Simulation summary

| Compound | System | Method | Q_Bader(In), q = +1 [e] |
|---|---|---|---|
| cubic cadmium telluride | In on the Cd site | r²SCAN+rVV10 | 0.87 |